| Compound | System | Functional | Remark | Result |
|---|---|---|---|---|
| the Si-terminated fluorite NiSi2(111) / about 10 Å of melt-quenched TiN / Si-terminated fluorite NiSi2(111) junction | the lowest in energy of 3 small samples, listed from the bottom up, close-packed rows parallel, the two leads twinned | r²SCAN | this method missed its lab check; a learned potential made the glass | lowest unrelaxed work of separation among the cuts 2.42 J m-2; relaxed work of separation at the weakest rigid cut 2.16 J m-2; rigid work of separation (between the lower NiSi2 and the TiN) 2.72 J/m²; rigid work of separation (between the TiN and the upper NiSi2) 2.96 J/m² |
| the CsCl-type NiAl(110) / about 10 Å of melt-quenched Ti2ON / CsCl-type NiAl(110) junction | the lowest in energy of 3 small samples, listed from the bottom up, close-packed rows parallel | r²SCAN | this method missed its lab check; a learned potential made the glass | lowest unrelaxed work of separation among the cuts 2.87 J m-2; relaxed work of separation at the weakest rigid cut 2.24 J m-2; rigid work of separation (between the lower NiAl and the Ti2ON) 2.89 J/m²; rigid work of separation (between the Ti2ON and the upper NiAl) 2.87 J/m² |